Simulation summary

DFT-r2SCAN gives Co3 Ge1 Se5 (P2/m) a density of 7.13 g/cm³, an energy above competing phases of 26 meV/atom, a cohesive energy of 3.72 eV/atom and a states at Fermi level of 0.26 per eV per atom.
DFT-r2SCAN gives ErMnAl (Imma) a density of 7.09 g/cm³, an energy above competing phases of -17 meV/atom and a states at Fermi level of 0.77 per eV per atom.
DFT-r2SCAN gives MnFeO(PO4) (Pnma) a density of 4.07 g/cm³, an energy above competing phases of -4 meV/atom and a cohesive energy of 5.33 eV/atom.
DFT-r2SCAN predicts that C6 Ta5 Ti1 (C2/m) has a density of 12.94 g/cm³, an energy above competing phases of 0 meV/atom, a cohesive energy of 8.29 eV/atom and a states at Fermi level of 0.31 per eV per atom.